According to r2SCAN+rVV10 with HSE06 band edges, the interface between palladium(001) and calcium titanate (100) has a φ_Bn of 0.61 eV.